HSE gives Zn_i in zinc-blende boron monoarsenide (at the global minimum of its migration energy profile) (remark: not checked against measurements) a relaxation volume (charge +2, Fermi level at the valence band top) of 16.3 Å³ and a relaxation volume (charge +2, Fermi level at the conduction band bottom) of 14.2 Å³.
HSE gives a nearest-neighbor F_O–Zr_Y pair in C-type yttrium sesquioxide (most favourable atomic arrangement for each defect charge) (remark: not checked against measurements) a relaxation volume (charge 0) of 0.8 Å³, a slope of the formation energy with tensile biaxial strain in the (001) plane (charge 0, minimum over orientations) of -31 meV/%, a slope of the formation energy with tensile biaxial strain in the (001) plane (charge 0, maximum over orientations) of 10 meV/%, a slope of the formation energy with tensile strain under uniaxial stress along [110] (charge 0, minimum over orientations) of -33 meV/% and a slope of the formation energy with tensile strain under uniaxial stress along [110] (charge 0, maximum over orientations) of 41 meV/%.
HSEsol gives a nearest-neighbor Ge_Si–Cu_i pair in quartz (silicon(IV) oxide) (P3_221) (most favourable atomic arrangement for each defect charge) (remark: not checked against measurements) a relaxation volume (charge +1, Fermi level at the valence band top) of 10.2 Å³, a relaxation volume (charge +1, Fermi level at the conduction band bottom) of 26.9 Å³, a slope of the formation energy with tensile biaxial strain in the (001) plane (charge +1, Fermi level at the valence band top) of -46 meV/%, a slope of the formation energy with tensile strain under uniaxial stress along [100] (charge +1, Fermi level at the valence band top, minimum over orientations) of -33 meV/% and a slope of the formation energy with tensile strain under uniaxial stress along [100] (charge +1, Fermi level at the valence band top, maximum over orientations) of -12 meV/%.
DD-r2SCAN predicts that Ge on Al's site next to Si on Al's site in alpha-Al2O3 (R-3c) (in its lowest form at each charge) (remark: the pair may not be bound; not checked against measurements) has a relaxation volume (charge +2, Fermi level at the valence band top) of -0.5 Å³, a relaxation volume (charge +2, Fermi level at the conduction band bottom) of 15.6 Å³, a slope of the formation energy with tensile biaxial strain in the (001) plane (charge +2, Fermi level at the valence band top) of 185 meV/%, a slope of the formation energy with tensile strain under uniaxial stress along [100] (charge +2, Fermi level at the valence band top, minimum over orientations) of 65 meV/% and a slope of the formation energy with tensile strain under uniaxial stress along [100] (charge +2, Fermi level at the valence band top, maximum over orientations) of 66 meV/%.
DD-r2SCAN predicts that Li on Ga's site next to Sn on Ga's site in wurtzite GaN (P63mc) (in its lowest form at each charge) (remark: not checked against measurements) has a relaxation volume (charge -1, Fermi level at the valence band top) of 6.8 Å³, a relaxation volume (charge -1, Fermi level at the conduction band bottom) of 0.8 Å³, a slope of the formation energy with tensile biaxial strain in the (001) plane (charge -1, Fermi level at the valence band top) of -141 meV/%, a slope of the formation energy with tensile strain under uniaxial stress along [100] (charge -1, Fermi level at the valence band top, minimum over orientations) of -48 meV/% and a slope of the formation energy with tensile strain under uniaxial stress along [100] (charge -1, Fermi level at the valence band top, maximum over orientations) of -46 meV/%.
HSE gives Co_i in 3C-carborundum (F-43m) (at the global minimum of its migration energy profile) (remark: not checked against measurements) a relaxation volume (charge +1, Fermi level at the valence band top) of 9.8 Å³ and a relaxation volume (charge +1, Fermi level at the conduction band bottom) of 9.4 Å³.
HSEsol predicts that a nearest-neighbor Sn_Ga–Zn_Ga pair in β-gallium sesquioxide (most favourable atomic arrangement for each defect charge) (remark: the pair may not be bound; not checked against measurements) has a relaxation volume (charge +2, Fermi level at the valence band top) of 11.6 Å³ and a relaxation volume (charge +2, Fermi level at the conduction band bottom) of 25.8 Å³.